DFT-PBEsol run on Ba3Mg2Cu2As4 (space group P-3m1), +1% uniaxial strain along [11-20] finished: volume = 25.3 Å³ per atom
DFT-PBEsol run on monoclinic Br2FeI2Li (space group C2, #5), biaxial ε∥ = -0.75%, (001) plane finished: volume = 33.3 Å³ per atom